Task: estimate the hybrid DFT (HSE06) result for the C(Al)–Mg(Al) complex in alpha-alumina (#167) (energetically preferred configuration in each charge state) (remark: not checked against measurements).
Answer: acceptor ionization energy (0/−) 5.19 eV, dε(0/-1)/dP, referenced to the VBM -10 meV/GPa and shift per unit pressure of the (0/-1) trap depth measured from the conduction band edge, E_C − E_T 61 meV/GPa